At the the Bethe-Salpeter equation (on r2SCAN's bands) level, AgOCN [P2_1/m, monoclinic] shows a S1 exciton binding energy (BSE) of 0.791 eV, a first bright exciton energy above S1 of 370 meV, an energy of the first non-dark singlet exciton relative to the lowest singlet of 370 meV, a total oscillator strength of the first bright excitonic transition of 0.38 per nm³, an oscillator strength of the first bright exciton along its strongest polarization direction of 1.1 per nm³ and an E(S1) − E(T1) of 383.7 meV.